AgMgY₂ in Fm-3m was studied in GGA-PBEsol, where its ΔEf equals -0.17 eV/atom.
Within r²SCAN, Ba₂HfO₄ in Pbam (remark: without LO-TO splitting) is found to have a top zone-centre optical mode of 625 cm⁻¹.
Within PET-OMAD-S (machine-learned potential), Ir₄Sb₄Se₃Te in R3 (remark: without LO-TO splitting) is found to have a top zone-centre optical mode of 230 cm⁻¹.
Within r2SCAN+SOC, Sc6Bi2PS3 in C2/m is found to have a volume per atom of 20.9 Å³/atom.
B₂NP in P-4m2 (+3% (110) biaxial strain, out-of-plane dimension fixed) was studied in GW (G0W0@r2SCAN), where its calculated Eg equals 2.16 eV.
AgCa₂Si in Fm-3m was studied in GGA-PBEsol, where its bulk modulus equals 50 GPa.
Ag₂GeHgS₂Te₂ in Fmm2 was studied in DFT-LDA (remark: without LO-TO splitting), where its top zone-centre optical mode equals 315 cm⁻¹.
Ag₂Ca₃Cu in Cmmm was studied in PET-MAD-S 1.6 (machine-learned potential), where its Voigt–Reuss–Hill shear modulus equals 13.67 GPa, its modulus of elasticity (Hill average) equals 37.14 GPa, its Poisson's ratio (Voigt–Reuss–Hill average) equals 0.358, its longitudinal sound velocity vl (polycrystalline) equals 3.660 km s⁻¹, its speed of sound (shear waves, polycrystal) equals 1.719 km s⁻¹ and its Debye temperature from elastic constants equals 200.0 K.
Zr3Nb2TiN6 in P3m1 was studied in GGA-PBEsol (remark: doubtful), where its 300 K lattice-scattering resistivity in the basal plane equals 80.81 micro-ohm cm, its phonon-limited electrical resistivity ρc at room temperature equals 49.97 micro-ohm cm, its λe-ph equals 0.335 and its mean free path of electrons at room temperature equals 5.766 nm.
GaIrMn in I4mm was studied in GGA-PBEsol (remark: not the ground state), where its longitudinal sound velocity vl (polycrystalline) equals 5.235 km s⁻¹, its speed of sound (shear waves, polycrystal) equals 2.778 km s⁻¹ and its Debye temperature from elastic constants equals 393.7 K.
Within PET-MAD-S 1.6 (machine-learned potential), In₅LuRu in P4/mmm is found to have a ΔEf of -0.35 eV/atom.
Within r²SCAN, Ag₂Al₄CuIr in P3m1 is found to have a volume per atom of 15.7 Å³/atom.
Within GGA-PBEsol, B₂Fe₂Ni in P2/m is found to have an electronic DOS in a window of about ±0.4 eV centered on the Fermi energy of 0.933 states/eV per atom, a spin polarisation near the Fermi level of -39.08 % and a maximum site-projected spin moment of 1.377 μ_B.
MgCdTeS in Pm (+5.4% shear strain between [001] and [010]) was studied in r²SCAN (remark: without LO-TO splitting), where its top zone-centre optical mode equals 334 cm⁻¹.
BiKLiRb in P2₁/m was studied in r²SCAN, where its volume per atom equals 39.3 Å³/atom.
Within TPSS, Al2NP in Pmn21 (remark: doubtful) is found to have a hole conductivity effective mass (directional harmonic mean) of 0.364 m0.
Within SevenNet-0 (machine-learned potential), Zn3In2Te2 in R-3m (remark: doubtful: it relaxed to a cell whose proportions differ from the given one's by over 8%) is found to have a C44 of 7.64 GPa, a Poisson's ratio (Voigt–Reuss–Hill average) of 0.427, a longitudinal sound velocity vl (polycrystalline) of 2.317 km s⁻¹, a speed of sound (shear waves, polycrystal) of 0.825 km s⁻¹ and a Debye temperature from elastic constants of 93.91 K.
Within r²SCAN, Li2Ba2SbBi in P-6m2 is found to have a volume per atom of 32.8 Å³/atom.
Within HSE, SSeSi in Cc (cell parameters taken from GeSSe) is found to have a calculated min. direct gap of 3.837 eV.
Within r²SCAN, InGa2AlAs4 in Pmm2 (-0.8% biaxial strain in the (001) plane) is found to have a lowest zone-center optical phonon frequency (negative if imaginary) of 56.16 cm⁻¹.
CdI₆Sr₂ in C2/m was studied in DFT-LDA, where its calculated min. direct gap equals 2.103 eV.
AlAs₂Ga₃Sb₂ in Pmm2 was studied in GGA-PBEsol (remark: without LO-TO splitting), where its top zone-centre optical mode equals 345 cm⁻¹.
Within HSE, LaPt3Al2 in P6/mmm is found to have a volume per atom of 18.1 Å³/atom.
LaMoN₃ in Pmc2₁ (under uniaxial strain of -1.6% in the [010] direction) was studied in GGA-PBEsol, where its ΔE vs. the undeformed cell equals 2.455 meV/atom and its uniaxial stress (+ tensile, − compressive) equals -3.935 GPa.